Relaxed structures from a DFT study of these cases:
- C on O's site with added H near the interface of amorphous SiO2 on amorphous InGaZnO4
- C on O's site near the interface of amorphous SiO2 on amorphous InGaZnO4

They can include metastable forms and reference structures, such as a clean host or a free molecule. Learned potentials proposed many of the starting structures, and made any amorphous part.

A periodic cell (CGa20HIn20O149Si35Zn20, charge +1), relaxed in r2SCAN:
246
Lattice="11 0 0 0 11 0 0 0 26.3236" pbc="T T T"
O 6.876 4.519 0.015
Si 9.336 10.063 0.137
O 4.738 10.245 0.13
O 7.639 9.921 0.198
O 6.713 1.854 0.376
O 9.755 0.526 0.542
O 1.538 7.431 0.526
Zn 8.826 2.13 0.628
O 4.641 3.712 0.589
Zn 0.44 5.739 0.609
Ga 6.3 0.122 0.74
O 2.147 2.452 0.738
O 2.088 10.379 0.822
In 5.39 5.767 0.931
O 9.529 5.994 0.989
O 6.563 7.484 1.188
O 10.027 8.99 1.175
In 8.586 7.561 1.815
Ga 0.931 8.664 1.902
Zn 3.008 3.815 1.967
In 1.915 0.949 2.209
O 9.069 3.186 2.221
O 1.082 4.668 2.204
O 6.098 10.74 2.509
Zn 4.651 9.308 2.623
O 4.295 5.348 2.686
O 2.766 8.389 2.81
Ga 10.725 3.535 2.879
O 0.059 7.399 3.11
O 6.046 2.752 3.171
O 0.769 10.175 3.153
O 3.554 10.862 3.319
O 0.491 1.951 3.382
O 3.172 2.474 3.444
Zn 7.905 2.438 3.531
O 8.219 8.516 3.601
Ga 5.562 4.422 3.741
Zn 3.694 6.936 3.749
O 7.029 5.531 3.813
Zn 7.488 10.25 3.828
Zn 0.874 5.817 3.906
In 5.084 1.12 4.005
Ga 2.3 9.758 4.129
O 5.171 8.181 4.23
O 8.601 0.775 4.264
O 10.418 4.45 4.52
In 10.673 0.498 4.665
Zn 6.871 7.35 4.682
In 9.989 8.028 4.777
O 2.477 6.06 4.993
Ga 2.59 2.101 5.162
In 8.438 4.908 5.297
O 6.283 10.837 5.322
O 1.776 0.457 5.406
O 4.803 4.48 5.423
O 7.371 3.093 5.606
O 8.515 6.922 5.742
O 2.706 8.923 5.684
O 10.47 9.729 5.745
O 4.295 1.757 5.903
Zn 5.137 9.284 5.931
O 0.272 6.887 6.157
O 1.88 3.445 6.284
Zn 10.862 3.503 6.324
Ga 3.204 4.843 6.295
In 7.95 1.094 6.406
O 10.107 1.706 6.357
Ga 2.012 7.42 6.503
Ga 5.709 3.438 6.699
O 6.245 7.928 6.912
O 9.466 4.686 7.214
In 2.135 10.378 7.242
O 3.291 6.34 7.44
O 6.198 1.816 7.62
O 6.545 4.925 7.636
Ga 10.273 6.366 7.633
Zn 10.133 9.639 7.63
O 4.322 10.033 7.581
Ga 4.623 0.863 7.662
O 8.209 10.361 7.741
Ga 7.661 8.58 7.84
O 4.002 3.796 7.852
Zn 5.287 6.552 7.904
O 2.874 1.157 8.239
O 9.374 7.867 8.243
O 1.729 8.449 8.162
Zn 10.393 1.508 8.356
Ga 2.365 2.905 8.407
O 0.425 10.84 8.363
O 8.53 2.228 8.517
Ga 8.006 4.079 8.496
O 0.539 3.088 8.753
O 0.559 5.815 8.868
Ga 6.927 1.534 9.492
In 2.353 6.866 9.461
O 5.328 0.497 9.624
O 4.607 7.513 9.577
O 8.914 5.196 9.745
O 7.269 8.428 9.716
Zn 4.792 4.009 9.762
In 4.75 9.525 9.795
O 6.625 3.38 9.866
Ga 10.776 4.382 9.945
Zn 1.058 9.782 10.008
O 3.062 3.062 10.192
Ga 8.115 6.789 10.359
O 3.677 5.523 10.62
O 10.433 10.659 10.697
In 8.554 9.823 10.794
O 2.925 10.269 10.77
O 7.869 0.954 11.017
O 1.51 8.119 11.045
In 3.385 1.251 11.121
O 9.97 2.927 11.111
O 0.65 5.119 11.42
O 6.63 6.049 11.352
Ga 4.844 6.768 11.476
O 9.244 7.642 11.481
Zn 2.495 4.287 11.584
Ga 10.622 1.248 11.67
In 7.952 3.254 11.661
O 1.37 1.742 12.004
O 5.159 2.172 11.965
O 4.776 8.62 12.027
In 0.187 7.093 12.315
C 7.174 5.133 12.384
O 7.506 9.582 12.57
In 2.737 9.166 12.787
H 7.994 5.653 12.886
Zn 7.809 0.526 13.093
Zn 0.272 4.208 13.124
O 9.859 0.275 13.176
O 4.404 6 13.196
O 3.515 0.791 13.324
Zn 8.473 8.089 13.402
Si 4.986 1.524 13.457
O 2.268 4.499 13.502
O 2.06 7.196 13.519
Ga 5.782 9.344 13.525
O 10.328 8.593 13.6
O 5.978 0.236 13.702
O 8.162 2.378 13.709
O 10.197 5.77 13.695
O 1.238 10.37 13.775
In 5.852 4.474 13.988
Si 2.962 5.915 13.986
Si 10.653 10.104 14.024
In 1.695 1.514 14.095
O 10.795 2.69 14.108
O 6.752 7.947 14.377
O 5.095 2.685 14.547
O 4.078 9.264 14.54
Si 9.322 2.694 14.823
Si 9.706 5.63 15.241
O 8.989 4.186 15.375
O 6.264 5.556 15.63
O 3.29 5.862 15.563
O 8.637 6.804 15.581
O 10.162 10.253 15.554
Si 6.989 6.954 15.682
O 2.014 2.14 15.958
O 9.398 1.696 16.084
Si 3.971 9.791 16.101
O 0.015 5.686 16.168
O 5.273 10.704 16.318
O 2.654 10.665 16.444
Si 9.327 0.161 16.596
O 7.768 10.777 16.623
O 4.379 3.866 16.974
Si 3.546 5.237 17.041
O 6.536 7.7 17.035
Si 2.413 1.141 17.143
O 4.056 8.584 17.159
Si 6.393 0.282 17.307
O 6.253 1.898 17.352
O 2.073 4.981 17.689
Si 0.552 5.532 17.678
Si 4.925 2.667 17.896
Si 5.157 7.651 17.898
O 3.742 1.565 17.974
O 4.425 6.219 17.989
O 9.938 10.891 18.055
O 1.245 1.091 18.248
O 0.533 7.02 18.32
O 10.552 4.567 18.514
O 6.26 10.71 18.819
Si 10.879 0.781 19.019
O 9.992 2.105 19.315
O 5.323 3.237 19.363
O 5.63 8.197 19.355
O 2.545 8.11 19.695
Si 10.3 3.607 19.79
Si 1.093 7.391 19.778
Si 5.746 9.707 19.968
O 0.236 0.027 20.39
O 3.091 4.062 20.43
O 0.08 8.403 20.529
O 4.229 10.022 20.457
O 1.256 6.033 20.63
O 0.63 3.505 20.691
Si 4.676 3.928 20.655
O 9.095 4.174 20.739
O 5.219 5.44 20.884
Si 3.248 8.848 20.966
Si 1.736 4.576 21.112
Si 0.517 9.754 21.325
O 6.653 9.812 21.296
O 3.997 7.697 21.848
O 2.065 9.583 21.785
O 4.96 3.051 21.984
Si 4.971 6.437 22.13
Si 8.804 3.973 22.317
O 7.524 3.031 22.548
O 6.442 6.97 22.503
O 1.901 4.664 22.71
O 10.692 9.926 22.677
Si 6.651 10.383 22.831
O 5.988 0.858 22.891
O 8.858 8.054 22.903
Si 6.071 2.455 22.987
O 10.14 3.411 23.027
O 8.514 5.404 23.105
O 8.216 10.607 23.212
Si 7.825 6.888 23.287
O 4.347 5.542 23.361
Si 9.367 9.51 23.447
Si 2.898 5.017 23.913
O 5.952 9.392 23.88
O 5.742 2.919 24.51
Si 10.564 3.381 24.596
O 2.32 6.302 24.729
O 0.731 2.287 24.825
O 2.953 3.654 24.81
O 7.561 6.93 24.899
O 9.732 9.461 25.012
O 2.999 0.874 25.148
O 2.83 9.04 25.09
O 10.903 4.864 25.207
O 9.125 3.108 25.341
Si 2.239 2.317 25.44
In 8.701 5.216 25.622
In 6.126 8.435 25.648
Si 2.73 7.524 25.709
Si 3.146 10.425 25.915
Si 5.938 3.185 26.089
O 4.282 7.22 26.181

A periodic cell (CGa20HIn20O149Si35Zn20, charge +2, net moment 1 μB), relaxed in r2SCAN:
246
Lattice="11 0 0 0 11 0 0 0 26.3236" pbc="T T T"
O 6.882 4.546 0.001
Si 9.316 10.089 0.106
O 7.623 9.978 0.2
O 4.717 10.289 0.157
O 9.772 0.558 0.444
O 6.72 1.904 0.39
O 1.568 7.48 0.518
Zn 8.848 2.157 0.551
O 4.641 3.76 0.569
Zn 0.466 5.802 0.562
Ga 6.281 0.172 0.731
O 2.153 2.515 0.733
O 2.049 10.413 0.817
In 5.424 5.806 0.93
O 9.564 6.034 1.006
O 6.663 7.479 1.171
O 10.019 9.055 1.175
In 8.657 7.591 1.91
Ga 0.936 8.768 1.865
Zn 3.035 3.89 1.958
O 9.108 3.237 2.14
In 1.886 1.02 2.19
O 1.106 4.761 2.187
O 6.081 10.856 2.513
Zn 4.625 9.437 2.63
O 4.341 5.43 2.697
Ga 10.735 3.64 2.842
O 2.727 8.49 2.818
O 10.995 7.516 3.087
O 6.069 2.891 3.22
O 0.74 10.285 3.161
O 3.512 10.981 3.312
O 0.511 2.07 3.383
Zn 7.91 2.465 3.381
O 3.204 2.597 3.469
Zn 3.708 7.038 3.717
O 8.203 8.595 3.689
Ga 5.595 4.559 3.81
O 7.058 5.679 3.91
Zn 0.862 5.949 3.854
Zn 7.425 10.333 3.866
In 5.038 1.261 4.004
Ga 2.272 9.859 4.128
O 5.162 8.294 4.207
O 8.582 0.875 4.257
O 10.402 4.565 4.483
In 10.669 0.641 4.677
Zn 6.866 7.464 4.822
In 10.012 8.209 4.794
O 2.456 6.189 4.945
Ga 2.572 2.26 5.172
In 8.458 4.974 5.334
O 6.188 10.973 5.292
O 1.777 0.618 5.432
O 4.831 4.661 5.493
O 7.306 3.24 5.706
O 2.702 9.069 5.699
O 10.612 9.871 5.788
O 8.651 6.982 5.868
Zn 5.048 9.398 5.909
O 4.275 1.948 5.962
O 0.262 7.039 6.131
O 10.12 1.896 6.336
O 1.88 3.608 6.296
Zn 10.882 3.683 6.284
Ga 3.183 5.005 6.267
In 7.915 1.275 6.368
Ga 1.977 7.564 6.483
Ga 5.661 3.541 6.771
O 6.229 7.991 6.837
In 2.027 10.53 7.249
O 9.468 4.797 7.297
O 3.242 6.488 7.397
Ga 10.045 6.648 7.496
O 8.156 10.519 7.488
Zn 10.027 9.879 7.637
O 4.277 10.181 7.571
Ga 4.544 1 7.677
O 6.151 1.886 7.698
O 3.991 3.973 7.926
O 6.48 4.912 7.891
Ga 7.539 8.802 7.851
Zn 5.341 6.649 7.984
O 1.673 8.63 8.176
O 2.791 1.292 8.32
Zn 10.393 1.699 8.335
O 9.251 8.139 8.29
O 0.347 0.014 8.468
O 8.51 2.242 8.506
Ga 2.433 3.093 8.486
Ga 8.005 4.059 8.618
O 0.604 3.247 8.837
O 0.467 6.167 8.774
In 2.387 6.99 9.386
Ga 6.885 1.472 9.472
O 4.485 7.597 9.51
O 6.861 9.05 9.565
O 5.093 0.697 9.735
Ga 10.838 4.713 9.664
In 4.801 9.607 9.707
Zn 4.989 4.235 9.818
O 9.008 4.974 9.892
Zn 0.945 9.608 9.906
O 6.706 3.269 10.12
O 3.191 3.101 10.295
O 3.53 5.617 10.613
O 2.835 10.105 10.688
In 3.101 1.128 10.783
O 10.316 10.221 10.813
O 6.342 5.887 10.864
In 8.357 9.567 10.858
O 7.677 0.673 10.966
O 1.449 8.001 11.082
Ga 8.103 5.883 11.253
O 9.732 2.444 11.392
O 0.541 4.974 11.398
Ga 4.839 6.736 11.399
Zn 2.51 4.328 11.6
O 9.083 7.433 11.579
Ga 10.484 0.789 11.733
In 7.729 2.64 11.947
O 1.189 1.558 11.956
O 4.752 8.511 12.055
In 0.132 6.932 12.261
Zn 0.027 3.441 12.446
In 2.704 8.991 12.669
O 3.614 0.969 12.846
O 5.767 2.689 12.786
O 7.534 9.438 12.793
C 8.531 5.028 13.01
O 4.441 5.835 13.214
O 9.908 10.967 13.378
O 2.404 4.278 13.512
O 2.009 6.997 13.508
Zn 8.504 7.938 13.53
Ga 5.748 9.158 13.542
Si 5.013 1.421 13.564
O 9.764 5.379 13.623
O 5.936 0.102 13.677
Zn 7.905 0.169 13.664
O 10.418 8.303 13.734
H 7.803 4.752 13.773
O 1.338 10.202 13.808
Si 2.956 5.764 13.945
In 1.823 1.464 14.014
O 8.266 2.045 14.02
O 10.905 2.649 14.157
Si 10.79 9.823 14.169
In 5.086 4.061 14.448
O 6.705 7.718 14.416
O 4.06 9.21 14.502
O 4.556 2.151 14.921
Si 9.523 2.465 14.987
O 6.476 5.156 15.322
Si 9.64 5.351 15.352
O 3.394 5.654 15.536
Si 6.954 6.635 15.618
O 8.614 6.562 15.636
O 9.096 3.889 15.666
O 10.302 9.928 15.714
O 1.904 1.918 15.948
O 0.057 5.614 16.039
Si 4.026 9.652 16.087
O 9.777 1.44 16.193
O 5.377 10.497 16.32
O 2.729 10.512 16.483
O 7.871 10.742 16.507
Si 9.479 10.934 16.684
O 4.446 3.799 16.952
O 6.47 7.21 17.027
Si 2.398 0.979 17.141
Si 3.5 5.111 17.083
O 4.114 8.383 17.065
Si 6.483 0.167 17.267
O 6.258 1.776 17.324
O 2.013 4.806 17.618
Si 0.53 5.462 17.602
O 3.716 1.495 17.945
Si 4.933 2.542 17.889
Si 5.137 7.463 17.909
O 4.29 6.094 18.084
O 0.584 6.96 18.206
O 9.912 10.702 18.206
O 1.257 0.858 18.268
O 10.495 4.544 18.435
O 6.426 10.589 18.774
Si 10.883 0.682 19.073
O 10.045 2.058 19.236
O 5.309 3.142 19.341
O 5.695 8.107 19.285
O 2.573 8.097 19.569
Si 10.299 3.567 19.728
Si 1.125 7.375 19.673
Si 5.817 9.62 19.915
O 4.282 9.967 20.311
O 3.109 4.034 20.424
O 0.125 8.404 20.418
O 0.203 0.04 20.505
O 1.296 6.024 20.531
O 0.641 3.517 20.613
Si 4.693 3.865 20.643
O 9.088 4.099 20.679
O 5.272 5.368 20.841
Si 3.287 8.814 20.848
Si 1.746 4.578 21.073
Si 0.556 9.698 21.319
O 6.66 9.748 21.274
O 4.024 7.648 21.715
O 2.127 9.55 21.691
O 4.977 2.994 21.97
Si 4.992 6.399 22.06
Si 8.812 3.95 22.271
O 6.441 6.962 22.448
O 7.545 2.995 22.526
O 1.881 4.711 22.672
O 10.795 9.755 22.717
Si 6.715 10.355 22.799
O 6.041 0.823 22.881
O 8.863 8.017 22.852
Si 6.099 2.423 22.981
O 10.168 3.429 22.982
O 8.506 5.388 23.012
O 8.301 10.585 23.094
Si 7.824 6.857 23.231
O 4.341 5.534 23.293
Si 9.398 9.45 23.415
Si 2.895 5.043 23.877
O 6.048 9.377 23.879
O 5.758 2.908 24.498
Si 10.567 3.436 24.558
O 2.363 6.333 24.72
O 0.724 2.338 24.826
O 2.952 3.68 24.773
O 7.565 6.901 24.844
O 9.668 9.415 25
O 2.845 9.076 25.086
O 2.983 0.908 25.158
O 10.903 4.922 25.17
O 9.12 3.173 25.29
Si 2.234 2.36 25.432
In 8.713 5.266 25.647
Si 2.765 7.559 25.703
In 6.2 8.441 25.655
Si 3.133 10.458 25.921
Si 5.94 3.221 26.074
O 4.32 7.267 26.185

A periodic cell (CGa20HIn20O149Si35Zn20, charge +2, net moment 1 μB), relaxed in r2SCAN:
246
Lattice="11 0 0 0 11 0 0 0 26.3236" pbc="T T T"
Si 9.307 10.08 0.107
O 4.725 10.293 0.144
O 7.617 9.975 0.228
O 9.773 0.555 0.397
O 6.724 1.904 0.355
Zn 8.854 2.154 0.526
O 4.649 3.753 0.541
O 1.582 7.488 0.515
Zn 0.474 5.816 0.564
Ga 6.277 0.18 0.731
O 2.165 2.524 0.733
O 2.059 10.423 0.814
In 5.432 5.795 0.912
O 9.572 6.041 1.008
O 6.676 7.461 1.157
O 10.027 9.063 1.179
In 8.661 7.596 1.912
Ga 0.948 8.779 1.867
Zn 3.043 3.899 1.96
O 9.117 3.243 2.111
In 1.893 1.029 2.192
O 1.113 4.769 2.183
O 6.078 10.881 2.515
Zn 4.627 9.458 2.645
O 4.348 5.435 2.687
Ga 10.739 3.647 2.829
O 2.736 8.507 2.821
O 0.008 7.522 3.088
O 6.079 2.912 3.226
O 0.748 10.3 3.155
O 3.514 10.998 3.321
O 0.508 2.077 3.373
Zn 7.918 2.477 3.353
O 3.204 2.613 3.476
Zn 3.719 7.051 3.712
O 8.211 8.622 3.678
Ga 5.606 4.582 3.814
O 7.07 5.703 3.885
Zn 0.874 5.953 3.853
Zn 7.431 10.358 3.866
In 5.038 1.286 4.008
Ga 2.271 9.877 4.136
O 5.171 8.31 4.212
O 8.588 0.904 4.255
O 10.408 4.569 4.473
In 10.674 0.661 4.685
Zn 6.877 7.489 4.816
In 10.015 8.21 4.791
O 2.467 6.205 4.942
Ga 2.576 2.28 5.185
O 6.195 0.002 5.29
In 8.473 5.002 5.31
O 1.778 0.638 5.443
O 4.854 4.707 5.504
O 7.316 3.287 5.725
O 2.708 9.084 5.7
O 10.636 9.874 5.765
O 8.639 7.004 5.851
Zn 5.056 9.426 5.914
O 4.286 1.986 5.961
O 0.261 7.021 6.131
O 10.113 1.916 6.348
O 1.879 3.64 6.29
Zn 10.886 3.699 6.286
Ga 3.194 5.027 6.274
In 7.911 1.306 6.367
Ga 1.974 7.58 6.471
Ga 5.674 3.58 6.784
O 6.243 8.026 6.844
O 9.466 4.828 7.294
In 2.043 10.546 7.269
O 3.251 6.521 7.395
Ga 10.076 6.659 7.527
O 8.178 10.536 7.451
Zn 10.04 9.892 7.604
O 4.278 10.22 7.56
Ga 4.55 1.039 7.679
O 6.164 1.932 7.698
O 3.99 4.01 7.927
Ga 7.557 8.831 7.86
O 6.471 4.922 7.964
Zn 5.332 6.708 7.975
O 1.627 8.631 8.143
O 2.785 1.34 8.299
O 9.27 8.155 8.281
Zn 10.387 1.72 8.355
O 0.332 0.032 8.464
O 8.509 2.285 8.539
Ga 2.442 3.138 8.511
Ga 8.062 4.109 8.605
O 0.483 6.177 8.819
O 0.606 3.269 8.857
In 2.4 7.039 9.387
Ga 6.866 1.551 9.493
O 4.483 7.671 9.491
O 6.892 9.105 9.571
O 5.084 0.759 9.691
Ga 10.886 4.726 9.736
In 4.83 9.675 9.731
Zn 5.073 4.376 9.791
O 9.053 4.981 9.919
Zn 0.891 9.611 9.878
O 6.704 3.307 10.221
O 3.158 3.124 10.322
O 2.755 10.136 10.504
O 3.588 5.658 10.582
In 3.078 1.142 10.726
O 6.365 6.002 10.797
In 8.35 9.65 10.896
O 10.333 10.252 10.884
O 7.616 0.711 10.983
O 1.47 8.034 11.097
Ga 8.107 5.894 11.257
Ga 4.865 6.876 11.357
O 9.768 2.4 11.462
O 0.615 4.965 11.479
Zn 2.593 4.398 11.631
O 9.112 7.427 11.62
Ga 10.557 0.781 11.858
O 4.806 8.728 11.941
In 7.725 2.62 12.014
O 1.279 1.556 12.129
In 0.168 6.971 12.305
Zn 0.035 3.43 12.493
O 3.803 0.451 12.576
In 2.758 9.18 12.582
O 7.558 9.487 12.83
O 5.707 2.542 12.943
C 8.485 4.976 12.992
O 4.5 6.323 13.155
Si 4.918 1.187 13.489
O 1.959 7.056 13.55
Zn 8.497 7.939 13.529
Ga 5.745 9.151 13.544
O 9.938 10.966 13.48
O 2.855 4.41 13.554
O 9.717 5.301 13.617
H 7.733 4.716 13.74
Zn 7.926 0.143 13.83
O 10.404 8.296 13.797
O 5.969 0.053 13.942
Si 3.125 6.025 13.937
O 1.355 10.193 13.881
O 8.304 2.029 14.043
In 1.838 1.407 14.197
O 10.943 2.691 14.234
Si 10.808 9.798 14.25
O 6.681 7.682 14.342
In 4.805 3.843 14.485
O 4.045 9.163 14.512
O 3.981 1.892 14.642
Si 9.544 2.453 15.029
O 6.292 5.051 15.09
Si 9.567 5.307 15.339
O 3.474 5.836 15.55
Si 6.809 6.51 15.478
O 8.467 6.447 15.577
O 9.061 3.849 15.718
O 10.318 9.899 15.797
O 10.965 5.648 16.029
Si 3.981 9.567 16.104
O 9.767 1.414 16.228
O 1.66 1.814 16.154
O 5.35 10.347 16.431
O 2.718 10.475 16.507
O 7.849 10.745 16.483
Si 9.461 10.915 16.724
O 4.345 3.748 16.797
O 6.336 7.062 16.902
Si 3.48 5.148 17.031
O 4.004 8.28 17.065
O 6.135 1.745 17.193
Si 6.455 0.139 17.258
Si 2.315 0.876 17.261
O 1.984 4.825 17.512
Si 0.495 5.472 17.567
Si 4.854 2.532 17.831
Si 5.094 7.402 17.872
O 3.642 1.497 17.979
O 4.283 6.01 18.129
O 0.565 6.958 18.2
O 9.833 10.682 18.26
O 10.503 4.529 18.424
O 1.278 0.615 18.464
O 6.471 10.657 18.8
Si 10.828 0.611 19.158
O 10.078 2.041 19.218
O 5.278 3.213 19.225
O 5.738 8.122 19.173
O 2.57 8.083 19.546
Si 10.318 3.55 19.715
Si 1.125 7.36 19.662
Si 5.841 9.612 19.871
O 4.298 9.949 20.241
O 3.118 4.012 20.428
O 0.135 8.38 20.431
O 1.31 6.003 20.505
O 0.024 0.002 20.628
O 0.658 3.496 20.601
Si 4.709 3.877 20.592
O 9.106 4.078 20.666
O 5.272 5.382 20.805
Si 3.29 8.822 20.806
Si 1.752 4.563 21.068
O 6.659 9.697 21.249
Si 0.543 9.663 21.358
O 2.14 9.593 21.633
O 4.032 7.662 21.68
O 5.056 2.973 21.879
Si 4.985 6.401 22.034
Si 8.837 3.935 22.261
O 6.434 6.95 22.438
O 7.594 2.953 22.521
O 1.869 4.713 22.666
O 6.078 0.799 22.838
O 8.862 7.982 22.829
O 10.862 9.631 22.8
Si 6.756 10.33 22.763
Si 6.133 2.399 22.941
O 10.201 3.442 22.974
O 8.495 5.367 22.99
O 8.353 10.552 23.02
Si 7.817 6.833 23.218
O 4.328 5.526 23.253
Si 9.409 9.4 23.415
Si 2.889 5.049 23.865
O 6.107 9.372 23.87
O 5.758 2.891 24.451
Si 10.583 3.448 24.554
O 2.372 6.345 24.705
O 0.734 2.346 24.829
O 2.956 3.689 24.762
O 7.565 6.885 24.831
O 9.605 9.367 25.009
O 2.854 9.084 25.08
O 2.993 0.918 25.155
O 10.916 4.932 25.171
O 9.132 3.183 25.274
Si 2.244 2.368 25.432
In 8.723 5.269 25.651
Si 2.776 7.566 25.697
In 6.218 8.439 25.652
Si 3.141 10.466 25.917
Si 5.941 3.215 26.031
O 4.332 7.267 26.171
O 6.881 4.541 26.279

A periodic cell (CGa20HIn20O149Si35Zn20, charge +3), relaxed in r2SCAN:
246
Lattice="11 0 0 0 11 0 0 0 26.3236" pbc="T T T"
Si 9.322 10.08 0.102
O 7.631 9.98 0.223
O 4.729 10.285 0.164
O 9.801 0.548 0.413
O 6.747 1.908 0.369
Zn 8.88 2.145 0.492
Zn 0.489 5.82 0.547
O 1.593 7.489 0.509
O 4.67 3.749 0.554
Ga 6.289 0.182 0.724
O 2.173 2.527 0.732
O 2.056 10.418 0.807
In 5.448 5.796 0.908
O 9.587 6.038 1.004
O 6.687 7.466 1.157
O 10.037 9.056 1.171
Ga 0.949 8.786 1.848
Zn 3.059 3.903 1.948
In 8.67 7.594 1.904
O 9.148 3.246 2.075
In 1.88 1.032 2.175
O 1.13 4.78 2.176
O 6.076 10.902 2.51
Zn 4.614 9.478 2.605
O 4.359 5.446 2.687
Ga 10.755 3.661 2.814
O 2.73 8.516 2.811
O 0.012 7.533 3.086
O 0.738 10.31 3.152
O 3.503 0.014 3.309
Zn 7.929 2.467 3.272
O 6.102 2.929 3.263
O 0.531 2.1 3.389
O 3.221 2.635 3.473
Zn 3.724 7.065 3.694
O 8.216 8.627 3.674
Ga 5.607 4.6 3.822
Zn 0.892 5.968 3.827
Zn 7.427 10.363 3.845
O 7.07 5.725 3.883
In 5.03 1.301 3.994
Ga 2.268 9.882 4.119
O 8.584 0.92 4.23
O 5.164 8.341 4.191
O 10.409 4.585 4.461
In 10.668 0.668 4.667
Zn 6.87 7.51 4.795
In 10.023 8.226 4.783
O 2.471 6.22 4.938
Ga 2.555 2.289 5.162
O 6.2 0.022 5.279
In 8.48 5.024 5.286
O 1.761 0.648 5.441
O 4.86 4.731 5.519
O 2.692 9.101 5.693
O 7.326 3.339 5.796
O 10.603 9.897 5.776
O 4.26 1.992 5.947
O 8.651 7.02 5.866
Zn 5.047 9.445 5.888
O 0.267 7.041 6.136
In 7.891 1.315 6.324
O 10.102 1.926 6.337
O 1.869 3.646 6.295
Zn 10.878 3.705 6.252
Ga 3.186 5.031 6.264
Ga 1.98 7.59 6.46
Ga 5.667 3.604 6.802
O 6.23 8.028 6.814
O 9.476 4.856 7.302
In 2.006 10.555 7.256
O 3.243 6.522 7.395
Ga 10.066 6.698 7.513
O 4.267 10.223 7.543
O 8.13 10.566 7.479
Ga 4.512 1.047 7.64
Zn 10 9.931 7.607
O 6.135 1.926 7.665
Ga 7.541 8.832 7.832
O 3.979 4.008 7.935
Zn 5.311 6.722 7.949
O 6.448 4.926 8.032
O 1.633 8.645 8.151
O 2.757 1.343 8.293
Zn 10.373 1.737 8.334
O 9.257 8.182 8.294
O 0.303 0.042 8.488
O 8.494 2.309 8.516
Ga 2.42 3.144 8.5
Ga 8.093 4.13 8.536
O 0.584 3.283 8.874
O 0.455 6.22 8.853
Ga 6.853 1.546 9.402
In 2.4 7.042 9.377
O 4.481 7.665 9.494
O 6.868 9.018 9.553
O 5.054 0.761 9.679
Ga 10.876 4.75 9.735
In 4.828 9.678 9.691
Zn 5.084 4.369 9.8
O 9.031 4.929 9.949
Zn 0.894 9.621 9.875
O 3.099 3.127 10.33
O 6.653 3.237 10.267
O 2.752 10.151 10.516
O 3.586 5.659 10.585
In 3.089 1.147 10.704
O 7.593 0.605 10.831
In 8.333 9.591 10.85
O 6.348 5.958 10.896
O 10.324 10.179 10.937
O 1.511 8.042 11.111
Ga 8.099 5.866 11.246
Ga 4.847 6.897 11.353
O 9.654 2.341 11.527
O 0.561 4.96 11.514
Zn 2.583 4.418 11.635
O 9.105 7.374 11.652
Ga 10.492 0.722 11.89
O 4.822 8.767 11.918
In 7.591 2.361 11.98
O 1.202 1.551 12.128
In 0.194 7.004 12.294
Zn 0.082 3.317 12.398
O 3.699 0.5 12.647
In 2.776 9.212 12.575
O 7.559 9.537 12.818
O 5.667 2.514 12.952
C 8.528 4.964 13.078
O 4.468 6.435 13.167
Si 4.873 1.183 13.536
O 2.909 4.421 13.543
Zn 8.522 8.027 13.509
Ga 5.751 9.141 13.524
O 9.916 10.959 13.548
O 1.904 7.019 13.601
H 7.917 4.286 13.69
O 9.516 5.448 13.74
O 10.408 8.294 13.81
O 5.939 0.045 13.928
Si 3.12 6.041 13.948
O 1.351 10.192 13.877
Zn 7.909 0.092 14.03
O 8.264 2.019 14.055
In 1.843 1.398 14.178
O 10.899 2.775 14.214
O 6.762 7.707 14.349
Si 10.82 9.791 14.281
In 4.815 3.852 14.512
O 4.055 9.151 14.503
O 3.995 1.908 14.713
O 6.386 5.073 14.898
Si 9.532 2.446 15.014
Si 9.492 5.3 15.549
Si 6.793 6.516 15.473
O 3.506 5.82 15.554
O 9.002 3.814 15.752
O 8.418 6.439 15.806
O 10.348 9.874 15.835
O 1.634 1.854 16.118
O 10.942 5.629 16.083
Si 3.971 9.579 16.09
O 9.792 1.4 16.199
O 5.37 10.309 16.424
O 2.735 10.543 16.44
O 7.861 10.755 16.417
Si 9.479 10.912 16.726
O 4.42 3.785 16.805
O 6.16 7.001 16.843
Si 3.476 5.138 17.042
O 3.919 8.316 17.08
Si 6.465 0.123 17.244
Si 2.303 0.92 17.224
O 6.135 1.725 17.185
O 1.984 4.751 17.481
Si 0.527 5.452 17.609
Si 4.872 2.535 17.836
Si 4.997 7.417 17.88
O 3.622 1.545 17.953
O 4.183 6.035 18.172
O 0.647 6.944 18.207
O 9.8 10.7 18.271
O 1.255 0.622 18.407
O 10.504 4.538 18.454
O 6.517 10.637 18.778
O 5.728 8.129 19.136
Si 10.829 0.616 19.154
O 10.081 2.047 19.225
O 5.303 3.203 19.231
O 2.621 8.092 19.57
Si 10.32 3.549 19.743
Si 1.184 7.355 19.68
Si 5.867 9.608 19.861
O 4.333 9.968 20.243
O 3.13 3.966 20.424
O 0.182 8.371 20.436
O 1.366 5.989 20.505
O 0.667 3.494 20.613
Si 4.723 3.868 20.599
O 0.059 10.996 20.609
O 9.106 4.079 20.682
O 5.257 5.385 20.798
Si 3.329 8.844 20.83
Si 1.78 4.542 21.076
O 6.691 9.681 21.233
Si 0.575 9.664 21.358
O 2.171 9.613 21.643
O 4.074 7.686 21.701
O 5.08 2.975 21.887
Si 5.007 6.403 22.038
Si 8.851 3.93 22.28
O 6.469 6.931 22.42
O 7.614 2.944 22.543
O 1.901 4.697 22.671
O 6.093 0.787 22.821
O 8.891 7.975 22.829
O 10.882 9.638 22.792
Si 6.776 10.319 22.751
Si 6.151 2.386 22.948
O 10.227 3.439 22.967
O 8.519 5.359 23.019
O 8.371 10.547 23.009
Si 7.841 6.831 23.221
O 4.353 5.531 23.261
Si 9.43 9.399 23.409
Si 2.916 5.047 23.871
O 6.123 9.362 23.857
O 5.767 2.865 24.461
Si 10.608 3.447 24.547
O 2.388 6.343 24.703
O 0.755 2.344 24.823
O 2.982 3.689 24.772
O 7.58 6.892 24.832
O 9.624 9.376 25.002
O 2.869 9.084 25.076
O 3.013 0.917 25.161
O 10.936 4.931 25.166
O 9.15 3.183 25.257
Si 2.263 2.368 25.431
In 8.739 5.267 25.642
In 6.232 8.438 25.645
Si 2.79 7.565 25.692
Si 3.148 10.462 25.917
Si 5.957 3.213 26.034
O 4.345 7.268 26.171
O 6.893 4.543 26.267
